We ran rMS-RPBEl on UB2 (space group P6/mmm) and found that its near-Fermi-level density of states (DOS, window half-width ≈ 0.4 eV) is 0.962 states/eV per atom.
We ran DFT (LDA) on calcium incorporated on the barium sublattice in Ba2Mg17 (space group R-3m, rhombohedral) (1 out of 4) and found that its near-Fermi-level density of states (DOS, window half-width ≈ 0.4 eV) is 0.520 states/eV per atom.
When iron incorporated on the palladium sublattice (11-fold site) in palladium silicide (space group P31m, trigonal) (1 out of 18) is calculated with TM, the near-Fermi-level density of states (DOS, window half-width ≈ 0.4 eV) is 0.260 states/eV per atom, the spin polarization ratio near the Fermi energy is -18.87 %, the total spin moment m_s of the cell is 2.35 μ_B and the max. atomic spin moment m_s is 2.334 μ_B.
We ran rMS-RPBEl on a neutral platinum-site vacancy (site 3 of 4) in VPt4SSe9 (space group P3m1, trigonal) (supercell of 45 atoms) and found that its near-Fermi-level density of states (DOS, window half-width ≈ 0.4 eV) is 0.415 states/eV per atom, its spin polarization ratio near the Fermi energy is 30.02 %, its total spin moment m_s of the cell is 3.857 μ_B and its max. atomic spin moment m_s is 1.652 μ_B.
When tin incorporated on the titanium sublattice in H-phase Ti2AlC (1 out of 16) is calculated with DFT (LDA), the near-Fermi-level density of states (DOS, window half-width ≈ 0.4 eV) is 0.396 states/eV per atom.
We ran DFT-HSE06 on a neutral tungsten-on-silicon antisite (site 1 of 5) in W3MoGeSi7 (space group Imm2, orthorhombic) (supercell of 36 atoms) and found that its near-Fermi-level density of states (DOS, window half-width ≈ 0.4 eV) is 0.228 states/eV per atom.
We ran vdW-DF3-opt2 on nickel incorporated on the copper sublattice in Ti3CuAl2 (space group P2/m, monoclinic) (1 out of 4) and found that its near-Fermi-level density of states (DOS, window half-width ≈ 0.4 eV) is 0.992 states/eV per atom.
We ran DFT-PBEsol on Ti2HfCN2 (space group P-3m1, trigonal) and found that its near-Fermi-level density of states (DOS, window half-width ≈ 0.4 eV) is 0.329 states/eV per atom, its isotropic shear modulus μ (Hill approximation) is 192.1 GPa, its E_Hill is 468.0 GPa, its C11 is 524.2 GPa, its C12 is 142.0 GPa and its C13 is 165.1 GPa.
When a neutral yttrium-on-copper antisite in Y2Ru3Cu (space group R-3m, rhombohedral) (supercell of 24 atoms) is calculated with DFT (LDA), the near-Fermi-level density of states (DOS, window half-width ≈ 0.4 eV) is 1.033 states/eV per atom.
When Sr7CaRu4Ga4 (space group R3m, rhombohedral) is calculated with r2SCAN+D3(BJ)-ATM, the near-Fermi-level density of states (DOS, window half-width ≈ 0.4 eV) is 0.649 states/eV per atom.
When Ti5Hf2C2N5 (space group C2/m, monoclinic) is calculated with TM, the near-Fermi-level density of states (DOS, window half-width ≈ 0.4 eV) is 0.330 states/eV per atom.
When magnesium incorporated on the silver sublattice (4-fold site) in Sr2Ag3ZnAl4 (space group C222, orthorhombic) (1 out of 9) is calculated with N12, the near-Fermi-level density of states (DOS, window half-width ≈ 0.4 eV) is 0.469 states/eV per atom.
When a neutral Co-on-B antisite in Fe7CoB4 (space group Amm2) (36-atom cell) is calculated with DFT-HSE06, the near-Fermi-level density of states (DOS, window half-width ≈ 0.4 eV) is 0.288 states/eV per atom, the spin polarization ratio near the Fermi energy is -28.72 %, the total spin moment m_s of the cell is 61.33 μ_B and the max. atomic spin moment m_s is 3.031 μ_B.
When a neutral nitrogen-site vacancy in Sc7Ga3N2 (space group Cmmm, orthorhombic) (supercell of 24 atoms) is calculated with DFT-PBEsol, the near-Fermi-level density of states (DOS, window half-width ≈ 0.4 eV) is 0.660 states/eV per atom.
When lithium incorporated on the niobium sublattice (site 1 of 2) in niobium diselenide (space group P63/mmc, hexagonal) (1 out of 12) is calculated with r2SCAN+D3(BJ), the near-Fermi-level density of states (DOS, window half-width ≈ 0.4 eV) is 0.599 states/eV per atom.
We ran DFT-r2SCAN on zirconium incorporated on the tantalum sublattice in TaAu5 (space group Amm2, orthorhombic) (1 out of 6) and found that its near-Fermi-level density of states (DOS, window half-width ≈ 0.4 eV) is 0.483 states/eV per atom.
We ran OFR2 on Heusler FeCo2Ge (space group Fm-3m, cubic) and found that its near-Fermi-level density of states (DOS, window half-width ≈ 0.4 eV) is 0.847 states/eV per atom, its spin polarization ratio near the Fermi energy is -60.07 % and its max. atomic spin moment m_s is 2.967 μ_B.
When Hf3Te2 (space group I4/mmm, tetragonal) is calculated with MS0, the near-Fermi-level density of states (DOS, window half-width ≈ 0.4 eV) is 0.591 states/eV per atom.
We ran DFT-HSE06 on a neutral calcium-site vacancy in Ca2LaAlN (space group P4/mmm, tetragonal) (supercell of 30 atoms) and found that its near-Fermi-level density of states (DOS, window half-width ≈ 0.4 eV) is 0.589 states/eV per atom.
We ran r2SCAN+SOC on lithium incorporated on the silver sublattice in Mg3Ag2Ga9 (space group Immm, orthorhombic) (x_Li = 25%) and found that its near-Fermi-level density of states (DOS, window half-width ≈ 0.4 eV) is 0.258 states/eV per atom.
When cadmium incorporated on the silver sublattice in Ag2GaAl4 (space group R-3m, rhombohedral) (1 out of 8) is calculated with DFT-PBEsol, the near-Fermi-level density of states (DOS, window half-width ≈ 0.4 eV) is 0.324 states/eV per atom.
We ran DFT-PBEsol on tungsten at a substitutional site in nickel (x_W = 3.7%) and found that its near-Fermi-level density of states (DOS, window half-width ≈ 0.4 eV) is 1.454 states/eV per atom, its spin polarization ratio near the Fermi energy is -48.19 %, its total spin moment m_s of the cell is 11.82 μ_B and its max. atomic spin moment m_s is 0.615 μ_B.
We ran DFT-HSE06 on Cu2In3Ga (space group P-4m2, tetragonal) and found that its near-Fermi-level density of states (DOS, window half-width ≈ 0.4 eV) is 0.279 states/eV per atom.
We ran DFT-HSE06 on a neutral tin-on-calcium antisite in Ca2AgGa6Sn (space group P-4m2, tetragonal) (supercell of 30 atoms) and found that its near-Fermi-level density of states (DOS, window half-width ≈ 0.4 eV) is 0.223 states/eV per atom.
When a neutral carbon interstitial defect in Ba3Ta2O7 (space group I4/mmm, tetragonal) (supercell of 24 atoms) is calculated with TM, the near-Fermi-level density of states (DOS, window half-width ≈ 0.4 eV) is 0.230 states/eV per atom.
When Sr2Au4AgSn3 (space group P-4m2, tetragonal) is calculated with DFT-PBEsol, the near-Fermi-level density of states (DOS, window half-width ≈ 0.4 eV) is 0.392 states/eV per atom.
When iron incorporated on the osmium sublattice in filled skutterudite NdOs4P12 (1 out of 8) is calculated with DFT-r2SCAN, the near-Fermi-level density of states (DOS, window half-width ≈ 0.4 eV) is 0.443 states/eV per atom, the spin polarization ratio near the Fermi energy is 3.08 %, the total spin moment m_s of the cell is 6.274 μ_B and the max. atomic spin moment m_s is 3.145 μ_B.
We ran PBEsol+D3(BJ) on lead incorporated on the indium sublattice in LaCuIn (space group P31m, trigonal) (1 out of 9) and found that its near-Fermi-level density of states (DOS, window half-width ≈ 0.4 eV) is 0.675 states/eV per atom.
We ran optB88-vdW on Ti2VO6 (space group Pnnm, orthorhombic) and found that its near-Fermi-level density of states (DOS, window half-width ≈ 0.4 eV) is 0.268 states/eV per atom, its spin polarization ratio near the Fermi energy is 87.66 % and its max. atomic spin moment m_s is 0.860 μ_B.
We ran optB88-vdW on tungsten incorporated on the tantalum sublattice in Ta3Fe (space group Pm-3n, cubic) (1 out of 24) and found that its near-Fermi-level density of states (DOS, window half-width ≈ 0.4 eV) is 0.759 states/eV per atom.
We ran DFT (LDA) on a neutral zinc-site vacancy (next to 3 Zn) in Y2PtZn3 (space group Pmm2, orthorhombic) (supercell of 24 atoms) and found that its near-Fermi-level density of states (DOS, window half-width ≈ 0.4 eV) is 0.690 states/eV per atom.
We ran DFT-r2SCAN on a neutral Ni-on-Cu antisite in Rh3Ni3Cu2Al8 (space group P4/mmm) (32-atom cell) and found that its near-Fermi-level density of states (DOS, window half-width ≈ 0.4 eV) is 0.386 states/eV per atom.